Task: estimate the r²SCAN result for an O atom (bonded to 2 In and 2 Ga; 3.41 Å from the defect) at an O vacancy holding one H (charge +1; as H on metal; the missing O was bonded to 2 In and 1 Zn; nearest metals In at 1.9 Å, Zn at 2.3 Å, In at 2.6 Å, Ga at 2.9 Å and Ga at 3.3 Å) in a-In–Ga–Zn–O with cation ratio In:Ga:Zn = 3:2:1 (remark: such values missed their lab check; a learned potential made the glass; includes a lasting rearrangement of the glass).
Answer: C_Q(¹⁷O) -3.00 MHz and ηQ 0.69

Q: What does B2GP-PLYP-D3(BJ)//ωB97X-D3(BJ) give for gaseous B(OH2) (name: aquaboron) (remark: not checked against measurements; the neutral has a lower form)?
A: The vertical ionization energy is 6.54 eV, the first adiabatic ionization energy is 6.26 eV and the AEA (anion consists of loosely bound fragments) is 5.76 eV.

Q: What does rev-vdW-DF2//r2SCAN+rVV10 give for the reaction butanal → C4H7O* + H* (by C-H scission) on bare Co(0001) (0.84 nm² cell) (remark: r2SCAN+rVV10 missed its lab check on barriers)?
A: The Ea from the adsorbed state is 0.14 eV and the saddle-point energy relative to the isolated reactants is -0.89 eV.

Q: What does RPBE//rev-vdW-DF2 give for the reaction Rh(CH3CH(CH2)CH3)F* → RhF* + CH3CH(CH2)CH3* on Al/Rh-terminated RhAl(110) (remark: this method puts whole depositions too far uphill)?
A: The reaction energy relative to isolated adsorbed species, without coadsorbate interactions is 0.44 eV.

Task: estimate the ωB97M-V/SMD//B3LYP-D4 result for the oxidation of the Si–H bond in SiH2F-H by H2O2 in aqueous solution (with 3 extra water molecules treated explicitly, 1 mol L⁻¹ etchant, oxidation via a multistep mechanism) (remark: this method missed its lab check).
Answer: Eel(reactant complex) − Eel(separated reactants) -23.2 kJ mol⁻¹, electronic energy of intermediate 1 (adduct) referenced to the infinitely separated reactants -28.2 kJ mol⁻¹, relative electronic energy of TS2 (2 H transfers, separated reactants as zero) 3.1 kJ mol⁻¹, E_elec rel. to isolated reactants (2nd intermediate, adduct) -4.0 kJ mol⁻¹, electronic energy of the third transition state relative to the separated reactants (Si-O forms, H-O forms, Si-H breaks and O-O breaks) 55.6 kJ/mol and ΔEel(separated reactants → product complex) -479.3 kJ mol⁻¹

Task: estimate the ωB97M-V//PBE0-D3(BJ) result for the gas-phase reaction TiCl4 + H2 → TiHCl3 + HCl (remark: not checked against measurements).
Answer: HTS − ΣH(separated reactants) at 298 K, one step 165.1 kJ mol⁻¹, ΔG‡ (298 K, 1 bar), one step, relative to separated reactants 193 kJ mol⁻¹, ΔG‡ (500 K, 1 bar), one step, relative to separated reactants 214 kJ mol⁻¹ and ΔG‡ (700 K, 1 bar), one step, relative to separated reactants 235 kJ mol⁻¹

Q: What does CCSD(T)//ωB97X-D3(BJ) give for gaseous PCl3 (name: phosphorus trichloride)?
A: The vertical ionization energy is 10.46 eV.

Task: estimate the ωB97M-V/C-PCM//B3LYP-D4 with no outer waters result for the ligand substitution [Bi(H2O)8]³⁺ + HO2⁻ → [Bi(H2O2)(OH)(H2O)4]²⁺ + 3 H2O in water (ligand, in any protonation state: peroxide) (remark: the same calculation in ωB97M-V/SMD missed its lab check).
Answer: log K for binding at 25 °C 23.7

Task: estimate the HSE06-D3(BJ)//r2SCAN+rVV10 result for the etch step (*Ge)GeCl3 + Cl(g) → *Ge• + GeCl4(g) (Cl• breaking the last Ge-Ge back bond; once the site has reacted with 2 Cl2) on Si0.5Ge0.5(100)-(2×1), with one Cl on each dimer atom (site with one Ge initially bonded to three Cl (2.17, 2.17, 2.18 Å) and one Ge (2.57 Å), cell area 1.22 nm²) (remark: this method missed its lab check on barriers; a lower path may exist; includes the strain of a crowded layer; one random arrangement of the alloy; semilocal DFT tends to lower or remove radicals' barriers).
Answer: intrinsic activation energy (relative to the adsorbed reactant) 0.47 eV, transition-state energy relative to the adsorbed products 3.72 eV and Ea,overall (largest rise from any state to a later one, incl. desorption) 0.47 eV

Q: What does scalar-relativistic ωB97M-V give for a pair of neutral Mg and Cl atoms in vacuum (lowest electronic state found, head-on collision, vs. center-of-mass energy) (remark: not checked against measurements)?
A: The classical turning point at 1 eV is 1.649 Å, the classical turning point at 3 eV is 1.572 Å, the classical turning point at 10 eV is 1.408 Å, the classical turning point at 30 eV is 1.173 Å, the classical turning point at 100 eV is 0.847 Å and the classical turning point at 300 eV is 0.609 Å.

Task: estimate the HSE06 result for N-decorated O vacancy near the interface of amorphous HfO2 on amorphous InGaZn4O7 (at a depth of 1.0 Å in amorphous HfO2 from interface 1) (remark: one site in one model; the glass itself may hold the carrier; includes a wider rearrangement of the stack; this method missed its lab check).
Answer: trap energy ET − EV for the +2/+1 transition, with respect to the a-InGaZn4O7 valence band 1.99 eV and trap energy ET − EV for the +1/-1 transition, with respect to the a-InGaZn4O7 valence band 2.21 eV

Q: What does DD-r2SCAN give for an interstitial F atom in 4H-SiC (lowest-energy structure taken separately for each charge) (remark: not checked against measurements)?
A: The algebraically smallest eigenvalue of Pij, the elastic dipole tensor, in the +1 charge state with EF at the valence-band edge (positive if the crystal expands) is 6.8 eV, the elastic dipole tensor, middle principal component, q = +1, EF at VBM, positive if the defect expands the lattice is 7.4 eV and the most positive principal value of the elastic dipole tensor for charge state +1, Fermi level pinned at the VBM (positive for an expansive defect) is 29.5 eV.

Q: What does HSE06 (partly with r2SCAN force constants) + T-matrix and Boltzmann transport give for C substituting for O in bixbyite In2O3 (q = -1, 1 unpaired spin, defect density 1e20 cm⁻³, without phonon-carrier scattering) (remark: the same calculation in r2SCAN missed its lab check on dopants that give free carriers; the defect's scattering is probably a little low; leaves out scattering by the defect's spin or reorientation; the change in the bonds probably reaches beyond the atoms calculated)?
A: The defect contribution to the mean phonon scattering rate at 0.5 THz is 0.028 ns⁻¹, the defect contribution to the mean phonon scattering rate at 1 THz is 0.44 ns⁻¹, the defect contribution to the mean phonon scattering rate at 1.5 THz is 2.4 ns⁻¹, the defect contribution to the mean phonon scattering rate at 2 THz is 8.9 ns⁻¹, the defect contribution to the mean phonon scattering rate at 3 THz is 42 ns⁻¹ and the defect contribution to the mean phonon scattering rate at 4 THz is 43 ns⁻¹.

Q: What does GGA-PBEsol give for Ca-substituted m-phase ZrO2 (P21/c) with a Ca cation fraction of 9.38% and a compensating O-vacancy fraction of 4.69% (fully relaxed, single Zr29Ca3O61 SQS) (remark: not checked against measurements)?
A: The smallest of the three pseudocubic lattice parameters is 5.169 Å, the intermediate pseudocubic lattice parameter is 5.195 Å and the length of the longest pseudocubic cell edge is 5.320 Å.

Q: What does r2SCAN+rVV10 give for (In,Nb)-codoped HfO2 in the non-polar Pbcn phase, with In on 3.12% and Nb on 3.12% of cation sites (fully relaxed, single Hf30InNbO64 SQS)?
A: The unit-cell volume per cation site is 36.41 Å3.

Task: estimate the rev-vdW-DF2 result for a single Ni-for-Nb substitution 0.7 Å under the terminating Si plane of NbSi2(10-12) (remark: this method missed its lab check on pure metals).
Answer: formation energy of substitutional Ni with respect to elemental solid Nb and ferromagnetic bulk Ni 0.79 eV and energy of segregation from the corresponding site 4.1 Å deep to this site (negative if favorable) -1.57 eV

Task: estimate the ωB97M-V//ωB97X-D3(BJ) result for vapor-phase BH3 addition to MoO2Br2 producing MoH(O)(BH2O)Br2.
Answer: Eckart tunneling correction factor for the highest transition state at 100 °C 1, Eckart tunneling correction factor for the highest transition state at 200 °C 1, Eckart tunneling correction factor for the highest transition state at 300 °C 1 and Eckart tunneling correction factor for the highest transition state at 400 °C 1

Task: estimate the r2SCAN+rVV10 with HSE06 band edges result for an interstitial H atom in 1T-HfS2 (P-3m1).
Answer: transition level ε(+/-) measured from the VBM 1.60 eV and transition level ε(+/-) measured down from the CBM 0.26 eV

Task: estimate the PBEsol on r2SCAN+rVV10 geometries result for perovskite SrZrO3 with 2 Ca for Sr in 8 formula units (one quasi-random cell, stress-free, space group P21/m, pseudocubic axes a ≤ b ≤ c) (remark: not checked against measurements).
Answer: average BEC of Ca along a 2.41 e, ⟨Z*bb⟩ of Ca 2.33 e, mean Born effective charge Z*cc of Ca 2.66 e, average BEC of Sr along a 2.43 e, ⟨Z*bb⟩ of Sr 2.52 e and mean Born effective charge Z*cc of Sr 2.48 e

Task: estimate the r2SCAN+rVV10 result for acetylacetone (enol) adsorbed on fluorinated monoclinic HfO2(001), with 7.6 bridging F per nm² (molecular adsorbate, areal density 0.95 nm⁻²) (remark: one of several forms of this termination; the surface is metastable, as it has a lower form).
Answer: distortion energy of the surface on adsorption 0.33 eV, adsorbate deformation energy 0.11 eV, E_int between the deformed adsorbate and surface -2.02 eV and nonlocal dispersion component of E_ads -0.47 eV

Q: What does LDA on r2SCAN+rVV10 geometries give for a ferroelectric o-phase (Pca21) Hf0.5Zr0.5O2 (001) layer between two grounded W (110) contacts (8 cation layers thick, ordered alloy, bcc W strained to match the film, abrupt interfaces, single domain, polarization relative to cubic fluorite, 1/2 extra N per outermost cation at the top interface, P pointing away from that interface) (remark: not checked against measurements)?
A: The n-type Schottky barrier shift at the top interface with respect to the stoichiometric case is 0.17 eV.

Task: estimate the GGA-PBEsol result for the band of the bend of GeH bonded to Ge and two Si (2 modes per cell) at the reacting site after the step GeH4(g) → GeH3* + H* (at the two atoms of one dimer (bare Ge and bare Ge)) on H/Si(001)-(2×1) (fully covered apart from the reacting sites) (simulation cell of 2.4 nm²) (remark: the product may have lower forms).
Answer: intensity-weighted centroid of the harmonic frequencies 540 cm⁻¹

Task: estimate the LAK on r2SCAN geometries result for an O atom (neighbours Ga at 1.89 Å (which has 4 O), Ga at 2.04 Å (5 O), Zn at 2.08 Å (4 O), Zn at 2.16 Å (4 O); 3.71 Å from the defect) at an O vacancy (charge +2; the missing O was bonded to 1 Ga and 2 Zn; nearest metals Zn at 2.3 Å, Zn at 3.0 Å, Ga at 3.4 Å, Zn at 3.5 Å and Ga at 3.6 Å) in amorphous form of InGaZnO4 (remark: such values missed their lab check; a learned potential made the glass; includes a lasting rearrangement of the glass; the sign means little, as η is near 1).
Answer: C_Q(¹⁷O) 2.52 MHz and ηQ 0.83

Task: estimate the LAK + Boltzmann transport with a constant mean free path result for Mg3Hg (P63/mmc) (r2SCAN structure) (remark: not checked against measurements).
Answer: three-axis average of the transverse orbital MR at a field-mean free path product of 100 T nm 1.7 %, three-axis average of the transverse orbital MR at a field-mean free path product of 1000 T nm 55 %, longitudinal orbital magnetoresistance Δρ/ρ at Bℓ = 100 T nm, averaged over three axes 0.54 % and longitudinal orbital magnetoresistance Δρ/ρ at Bℓ = 1000 T nm, averaged over three axes 11 %